DFT results

Formula	Case	Method	Remark	Stable charge state at the Ge VBM [e]	Defect charge state with the Fermi level at the Ge conduction band edge [e]
a Ge dangling bond (backed by three Ge) near the interface of Al2O3 on Ge(001)	0.5 Å into the Ge from interface 2, the lower (001) face of Ge against Al2O3	TASK	one site in one model; shallow levels aren't counted	0.00	-1
H_i close to the Ge(001)–GeO2 boundary	3.7 Å into the amorphous GeO2 from interface 1, bonded to 1 O at charge +1, bonded to 1 O at charge -1	HSE06 hybrid DFT	one site in one model; shallow levels aren't counted; the H stays a proton, with its electrons on the stack's own atoms	1	0.00
a Ge dangling bond (backed by two Ge and one O) near the interface of HfO2 on Ge(001)	0.3 Å into the Ge from interface 2, the lower (001) face of Ge against HfO2	HISS	one site in one model; shallow levels aren't counted	0.00	-1
near-interface Ge dangling bond (back bonds: 2 Ge, 1 O) in SiO2 on Ge(001)	0.6 Å into the Ge from interface 1	HISS	one site in one model; shallow levels aren't counted	1	-1